r2SCAN gives AlPTa₄ (No. 124) a R at λ = 450 nm of 53 %, a R at λ = 550 nm of 55 %, a R at λ = 633 nm of 55 % and a R at λ = 650 nm of 54 %.
r2SCAN+rVV10 predicts that AgSe₈Sn₄ (No. 166) has a R at λ = 450 nm of 33 %, a R at λ = 550 nm of 31 %, a R at λ = 633 nm of 29 % and a R at λ = 650 nm of 29 %.
r2SCAN gives Ag₂Mg₅Ni (No. 55) a R at λ = 450 nm of 73 %, a R at λ = 550 nm of 76 %, a R at λ = 633 nm of 77 % and a R at λ = 650 nm of 77 %.
r2SCAN gives Ca₃PdPt₈ (No. 160) a R at λ = 450 nm of 56 %, a R at λ = 550 nm of 63 %, a R at λ = 633 nm of 64 % and a R at λ = 650 nm of 64 %.
r2SCAN predicts that AuLa₂Ru (No. 10) has a R at λ = 450 nm of 54 %, a R at λ = 550 nm of 57 %, a R at λ = 633 nm of 59 % and a R at λ = 650 nm of 59 %.
r2SCAN gives GeMg₅Pt₄ (No. 123) a R at λ = 450 nm of 70 %, a R at λ = 550 nm of 77 %, a R at λ = 633 nm of 78 % and a R at λ = 650 nm of 78 %.
r2SCAN predicts that Ge₃Ir₂Y₃ (No. 63) has a R at λ = 450 nm of 44 %, a R at λ = 550 nm of 40 %, a R at λ = 633 nm of 45 % and a R at λ = 650 nm of 46 %.
r2SCAN gives CaMg₂Sn₂ (No. 129) a R at λ = 450 nm of 61 %, a R at λ = 550 nm of 52 %, a R at λ = 633 nm of 46 % and a R at λ = 650 nm of 46 %.
r2SCAN gives OScY₃ (No. 221) a R at λ = 450 nm of 47 %, a R at λ = 550 nm of 50 %, a R at λ = 633 nm of 49 % and a R at λ = 650 nm of 49 %.
r2SCAN predicts that La2HfIr4Si3 (P-4m2) has a R at λ = 450 nm of 45 %, a R at λ = 550 nm of 41 %, a R at λ = 633 nm of 42 % and a R at λ = 650 nm of 42 %.
r2SCAN predicts that Al₂Co₃Si (No. 123) has a R at λ = 450 nm of 40 %, a R at λ = 550 nm of 41 %, a R at λ = 633 nm of 39 % and a R at λ = 650 nm of 39 %.
r2SCAN gives Ba₃Cu₄Si₂ (No. 12) a R at λ = 450 nm of 44 %, a R at λ = 550 nm of 49 %, a R at λ = 633 nm of 52 % and a R at λ = 650 nm of 52 %.
r2SCAN predicts that HRuSc (No. 51) has a R at λ = 450 nm of 44 %, a R at λ = 550 nm of 48 %, a R at λ = 633 nm of 51 % and a R at λ = 650 nm of 52 %.
r2SCAN gives MnAlGe (Cm) a R at λ = 450 nm of 56 %, a R at λ = 550 nm of 54 %, a R at λ = 633 nm of 54 % and a R at λ = 650 nm of 55 %.
r2SCAN gives F₆K₂MgNa (No. 225) a R at λ = 450 nm of 1 %, a R at λ = 550 nm of 0.0 %, a R at λ = 633 nm of 0.0 % and a R at λ = 650 nm of 1 %.
r2SCAN gives Al₃Cu₂Hf₃Pd (No. 189) a R at λ = 450 nm of 50 %, a R at λ = 550 nm of 50 %, a R at λ = 633 nm of 52 % and a R at λ = 650 nm of 52 %.